Calculated properties

At the binary-encounter-Bethe (BEB) theory on G0W0 levels//ωB97X-D3(BJ) level, gaseous GeCl2(NMe3) (name: dichloro(trimethylamine)germanium) (remark: this method missed its lab check) shows a peak total electron-impact ionization cross section of 22.3 Å².
According to HSE, the vacancy-nitrogen pair (V_In–N_O) in bixbyite indium sesquioxide (Ia-3) (charge +1, spin 1/2, on the In site with 6 O at a mean 2.19 Å, about C1 symmetry, nucleus: N with 2 O at 1.36 to 1.37 Å, part of the defect and with the most spin) (remark: this charge is never the stable one) has a net p spin on the atom (in its PAW sphere) of 0.513 electrons.
According to HSE, the zinc-beryllium pair (Zn_Al–Be_Al) in AlN (aluminium nitride) (charge -1, spin 1/2, about Cs symmetry, nucleus: N with 1 Be at 1.84 Å and 3 Al at 1.87 Å, 2.78 Å from the atom with the most spin) has a principal ¹⁴N hyperfine value (smallest in size) of 5.65 MHz, a principal ¹⁴N hyperfine value (middle in size) of 5.72 MHz, a principal ¹⁴N hyperfine value (largest in size) of 19.7 MHz and a core-polarization part of the isotropic ¹⁴N hyperfine coupling of -4.49 MHz.
At the r²SCAN+rVV10//rev-vdW-DF2 level, CH3CHCH3(ads) on NiAl(100) with Al termination (remark: the same calculation in rev-vdW-DF2 missed its lab check) shows a formation energy (against CH4(g) and H2(g)) of 1.20 eV.
At the r²SCAN level, hydrogen interstitial defect in amorphous In-Ga-Zn oxide of metal composition In:Ga:Zn = 4:2:3 (model 3 (168 atoms/cell), Fermi level at EC, reservoir ½H2) (remark: a learned potential made the glass; the activation energy is too high, to judge by measurements; corrected for the glass's own relaxation) shows a lowest formation energy plus long-range migration barrier (charge +1) of -0.15 eV.
At the PBEsol on HSE06 geometries level, the zirconium-yttrium pair (Zr_Hf–Y_Hf) in orthorhombic HfO2 (hafnium dioxide) (Pca2_1) (charge 0, spin 1/2, about C1 symmetry, nucleus: O with 2 Hf at 2.02 to 2.13 Å and 1 Y at 2.43 Å, 2.35 Å from the atom with the most spin) (remark: the electron may be partly the host's own) shows an isotropic ¹⁷O hyperfine coupling a of -23.5 MHz, an axial ¹⁷O hyperfine coupling b (A∥ = a + 2b) of -49.3 MHz, a quadrupole coupling eQVzz/h of ¹⁷O of -4.83 MHz and a net spin on the atom (in its Voronoi cell) of 0.323 electrons.
According to optB88-vdW//rev-vdW-DF2, NH3 on EtCp-precovered Mo(110) (2.3 EtCp/nm²) (A = 1.75 nm²) (remark: the same calculation in rev-vdW-DF2 missed its lab check on clean surfaces; the clean surface's cell may differ in width) has a change in adsorption energy from the clean surface (positive if weaker) of 0.54 eV.
At the HSE level, substitutional As on the Ga site near the interface of HfO2 on GaAs(110) (distance into GaAs from interface 2 of 1.1 Å, interface 2 being the lower (110) face of GaAs against HfO2, neighbours 3 As + 1 O) (remark: one site in one model; one charge is only metastable; includes a wider rearrangement of the stack; the defect moves or rebonds away from this site; not converged with the cell's size; this method missed its lab check) shows a transition level above valence band of GaAs (-2/-3) of 1.46 eV, a transition level below conduction band of GaAs (-2/-3) of -0.22 eV, a transition level above valence band of amorphous HfO2 (-2/-3) of 4.58 eV, a transition level below conduction band of amorphous HfO2 (-2/-3) of 0.98 eV, a transition level above valence band of GaAs (-2/-4) of 1.46 eV and a transition level below conduction band of GaAs (-2/-4) of -0.21 eV.